Computed values

Ruddlesden-Popper Ca4Sn3O10, stress-free, space group P21/c, the ideal Ruddlesden-Popper cell's axes a ≤ b
functional: PBEsol
remark: not checked against measurements; the Ruddlesden-Popper cell can't hold tilts that may lower it
average bond angle at anions shared by neighboring octahedra: 145.6 °
largest departure of a unit-cell angle from 90°: 1.8 °

BaZrO3 (perovskite, 8 f.u. cell, 6 Ca in place of Ba), one quasi-random cell, stress-free, space group P42mc, pseudocubic axes a ≤ b ≤ c
functional: PBEsol
remark: not checked against measurements; the perovskite cell's tilts and polarity may come from its cation order
average bond angle at anions shared by neighboring octahedra: 149.9 °

KNbO3 perovskite, stress-free, space group R3m, pseudocubic axes a ≤ b ≤ c
functional: r2SCAN+rVV10
remark: not checked against measurements; one mode may be slightly unstable
average bond angle at anions shared by neighboring octahedra: 171.6 °
largest departure of a unit-cell angle from 90°: 0.1 °

BaTiO3 (perovskite, 8 f.u. cell, 5 Ca in place of Ba), one quasi-random cell, stress-free, space group Pmm2, pseudocubic axes a ≤ b ≤ c
functional: PBEsol
remark: not checked against measurements; the perovskite cell's tilts and polarity may come from its cation order
average bond angle at anions shared by neighboring octahedra: 162.5 °

DyAlO3 perovskite, stress-free, space group Pnma, pseudocubic axes a ≤ b ≤ c
functional: r2SCAN+rVV10
remark: not checked against measurements
average bond angle at anions shared by neighboring octahedra: 152.6 °
largest departure of a unit-cell angle from 90°: 1.5 °

perovskite PbTiO3, stress-free, space group P4mm, pseudocubic axes a ≤ b ≤ c
functional: LDA
remark: not checked against measurements; functionals give different forms of the perovskite cell
average bond angle at anions shared by neighboring octahedra: 168.6 °

AgNbO3 perovskite, stress-free, space group P21/c, pseudocubic axes a ≤ b ≤ c
functional: r2SCAN+rVV10
remark: not checked against measurements
average bond angle at anions shared by neighboring octahedra: 158.9 °
largest departure of a unit-cell angle from 90°: 0.9 °

Ruddlesden-Popper form of Ca3Ti2O7, stress-free, space group Cmc21, the ideal Ruddlesden-Popper cell's axes a ≤ b
functional: r2SCAN+rVV10
remark: not checked against measurements
average bond angle at anions shared by neighboring octahedra: 156.2 °
largest departure of a unit-cell angle from 90°: 0.4 °